DFT results

DFT-r2SCAN run on TiNi9Sb2 (P4/mmm) finished: per-atom electron population of the occupied Sb(5p) states = 3.6, band center ε_5p − E_F of occupied Sb states = -5.54 eV
DFT-r2SCAN run on Li4La3Ge4 (Immm) finished: per-atom electron population of the occupied Ge(4p) states = 3.3, band center ε_4p − E_F of occupied Ge states = -1.37 eV
DFT-r2SCAN run on LaPdZnAl2 (Imm2) finished: per-atom electron population of the occupied La(5d) states = 2.2, band center ε_5d − E_F of occupied La states = -2.09 eV, per-atom electron population of the occupied La(4f) states = 0.1, band center ε_4f − E_F of occupied La states = -1.58 eV, per-atom electron population of the occupied Pd(4d) states = 9.4, band center ε_4d − E_F of occupied Pd states = -3.40 eV
DFT-r2SCAN run on ZrPt2 (Pnma) finished: per-atom electron population of the occupied Zr(4d) states = 2.9, band center ε_4d − E_F of occupied Zr states = -3.68 eV, per-atom electron population of the occupied Pt(5d) states = 8.9, band center ε_5d − E_F of occupied Pt states = -4.04 eV
DFT-r2SCAN run on V2Ir3Ga (P4/mmm) finished: per-atom electron population of the occupied Ga(4p) states = 2.3, band center ε_4p − E_F of occupied Ga states = -5.22 eV
DFT-r2SCAN run on CrMnFeSb (F-43m) finished: per-atom electron population of the occupied Cr(3d) states = 5.2, band center ε_3d − E_F of occupied Cr states = -2.85 eV, per-atom electron population of the occupied Mn(3d) states = 5.7, band center ε_3d − E_F of occupied Mn states = -3.01 eV, per-atom electron population of the occupied Fe(3d) states = 7.1, band center ε_3d − E_F of occupied Fe states = -1.86 eV
DFT-r2SCAN run on La3Zn2In2 (C2/m) finished: per-atom electron population of the occupied In(5s) states = 1.2, band center ε_5s − E_F of occupied In states = -5.31 eV, per-atom electron population of the occupied In(5p) states = 2.2, band center ε_5p − E_F of occupied In states = -1.49 eV
DFT-r2SCAN run on KPbVO5 (C2/c) finished: per-atom electron population of the occupied V(3d) states = 2.9, VBM-referenced center of mass of the occupied V 3d partial DOS = -2.74 eV, per-atom electron population of the occupied O(2p) states = 4.9, VBM-referenced center of mass of the occupied O 2p partial DOS = -1.65 eV
DFT-r2SCAN run on Zr3Co8Ga (P3m1) finished: per-atom electron population of the occupied Zr(4d) states = 3.2, band center ε_4d − E_F of occupied Zr states = -2.63 eV, per-atom electron population of the occupied Co(3d) states = 7.8, band center ε_3d − E_F of occupied Co states = -2.60 eV, per-atom electron population of the occupied Ga(4s) states = 1.2, band center ε_4s − E_F of occupied Ga states = -7.32 eV
DFT-r2SCAN run on Cr2Pu5S12 (C2/m) finished: per-atom electron population of the occupied Cr(3d) states = 4.7, VBM-referenced center of mass of the occupied Cr 3d partial DOS = -2.52 eV, per-atom electron population of the occupied Pu(6d) states = 2.1, per-atom electron population of the occupied Pu(5f) states = 5.1, VBM-referenced center of mass of the occupied Pu 5f partial DOS = -1.44 eV, per-atom electron population of the occupied S(3p) states = 4.5
DFT-r2SCAN run on LaZrAl4 (F-43m) finished: per-atom electron population of the occupied La(5d) states = 2.6, band center ε_5d − E_F of occupied La states = -2.24 eV, per-atom electron population of the occupied La(4f) states = 0.2, band center ε_4f − E_F of occupied La states = -1.67 eV, per-atom electron population of the occupied Zr(4d) states = 3.0, band center ε_4d − E_F of occupied Zr states = -1.56 eV
r2SCAN+rVV10 run on RbTlRhCl6 (P312) finished: per-atom electron population of the occupied Rb(4p) states = 6.0, VBM-referenced center of mass of the occupied Rb 4p partial DOS = -10.17 eV, per-atom electron population of the occupied Tl(6s) states = 1.6, VBM-referenced center of mass of the occupied Tl 6s partial DOS = -4.36 eV, per-atom electron population of the occupied Tl(6p) states = 1.0, per-atom electron population of the occupied Rh(4d) states = 7.5
r2SCAN+rVV10 run on SbPO4 (P21/m) finished: per-atom electron population of the occupied Sb(5s) states = 1.7, VBM-referenced center of mass of the occupied Sb 5s partial DOS = -5.55 eV, per-atom electron population of the occupied Sb(5p) states = 1.4, VBM-referenced center of mass of the occupied Sb 5p partial DOS = -4.38 eV, per-atom electron population of the occupied P(3p) states = 1.1, VBM-referenced center of mass of the occupied P 3p partial DOS = -5.67 eV
r2SCAN+rVV10 run on C6H7NO2S (Pc) finished: per-atom electron population of the occupied N(2p) states = 4.3, VBM-referenced center of mass of the occupied N 2p partial DOS = -4.69 eV, per-atom electron population of the occupied S(3p) states = 1.6, VBM-referenced center of mass of the occupied S 3p partial DOS = -7.08 eV
DFT-r2SCAN run on Mn5CuAl6 (Cmmm) finished: per-atom electron population of the occupied Mn(3d) states = 5.8, band center ε_3d − E_F of occupied Mn states = -2.47 eV, per-atom electron population of the occupied Cu(3d) states = 9.7, band center ε_3d − E_F of occupied Cu states = -3.87 eV, per-atom electron population of the occupied Al(3p) states = 2.5, band center ε_3p − E_F of occupied Al states = -3.86 eV
DFT-r2SCAN run on RhPd3 (Pm-3m) finished: per-atom electron population of the occupied Rh(4d) states = 8.2, band center ε_4d − E_F of occupied Rh states = -2.31 eV, per-atom electron population of the occupied Pd(4d) states = 9.2, band center ε_4d − E_F of occupied Pd states = -2.87 eV